Simulation summary

* GaPd2Hf2Sb (I-42d, no. 122): r2SCAN meta-GGA hole effective mass in the ab plane 0.69 mₑ, hole effective mass along [001] 0.71 mₑ
* Ba2LaUS6 (P21/c): r2SCAN+rVV10 formation enthalpy -2.2 eV/atom
* Pu3PrNa4S8 (R-3m, no. 166): r2SCAN meta-GGA Pu-site m_spin magnitude (incl. SOC, excl. 4f moments) 4.57 μ_B, total spin magnetization (SOC included, 4f moments excluded) 14.54 μB per formula unit
* Sn4Al3MgBa2 (P-4m2, no. 115): r2SCAN meta-GGA unscreened Drude plasma frequency ħω_p 4.72 eV, lowest of the three principal unscreened plasma energies 0.95 eV, lowest plasmon frequency 11.68 eV, opaque-surface solar absorptance α_sol 42 %, T_lum (film thickness 10 nm) 17 %, hyperbolic window width 0.65 eV
* RhTi3N (Cmcm, no. 63): r2SCAN meta-GGA stiffness matrix element C11 392 GPa, stiffness matrix element C12 129 GPa, stiffness matrix element C13 95.6 GPa, stiffness matrix element C22 304 GPa, stiffness matrix element C23 156 GPa, stiffness matrix element C33 349 GPa
* C7H11NO7 (P21): r2SCAN+rVV10 cell volume per atom 8 Å^3/atom
* NpZn2KCl8 (R-3, no. 148): r2SCAN+U fully spin-polarised energy range at the top of the valence band 0.97 eV, E_CBM(opposite spin) − E_CBM 0.81 eV
* V3Mg2O8 (P63mc, no. 186): r2SCAN+U shifted to the HSE06 gap index of refraction at 589 nm for light polarized perpendicular to the c-axis 2.60, refractive index nc at 589 nm 2.05
* Ba4Sb2O9 (P63/m, no. 176): r2SCAN meta-GGA conduction-band effective mass parallel to the ab plane 0.49 mₑ, electron mass parallel to the c-axis 0.36 mₑ
* AlV3Hf2 (R-3m, no. 166): r2SCAN meta-GGA electron occupation of the 5d subshell per hafnium atom 3.1, Hf 5d-band center vs. EF (occupied states) -1.54 eV, electron occupation of the 3d subshell per vanadium atom 3.9, V 3d-band center vs. EF (occupied states) -1.33 eV, electron occupation of the 3p subshell per aluminum atom 2.6, Al 3p-band center vs. EF (occupied states) -2.63 eV
* Y2Rh2Al (Immm): r2SCAN meta-GGA principal component of the electric field gradient at the yttrium site -4.89 ×10²¹ V/m², ηQ(Y) 0.46, principal component of the electric field gradient at the rhodium site -14.3 ×10²¹ V/m², ηQ(Rh) 0.66, principal component of the electric field gradient at the aluminum site 3.94 ×10²¹ V/m², ηQ(Al) 0.57
* CuLa2Se4 (P21/m, no. 11): r2SCAN+rVV10 electron occupation of the 5d subshell per lanthanum atom 1.8, electron occupation of the 4f subshell per lanthanum atom 0.2, La 4f-band center vs. EF (occupied states) -2.23 eV, electron occupation of the 3d subshell per copper atom 9.7, Cu 3d-band center vs. EF (occupied states) -2.86 eV, electron occupation of the 4p subshell per selenium atom 4.6
* AcTl2K3O6 (C2/m, no. 12): r2SCAN meta-GGA formation energy relative to the convex hull 45 meV per atom, atomisation energy per atom 3.94 eV/atom, theoretical density 6.82 g/cm^3, formation energy with SOC -1.652 eV/atom
* Mo2Nb2Ta (Cmcm, no. 63): r2SCAN meta-GGA Nb–Mo nearest-neighbor distance 2.74 angstrom, Ta–Mo nearest-neighbor distance 2.75 angstrom
* RbTl3Br4 (Cmmm): r2SCAN+rVV10 CBM effective mass 0.38 mₑ
* Mg5Rh6As (Immm): r2SCAN meta-GGA principal component of the electric field gradient at the arsenic site -2.68 ×10²¹ V/m², ηQ(As) 0.98, As quadrupolar coupling magnitude 20.1 MHz, highest ν_NQR(As) 11.6 MHz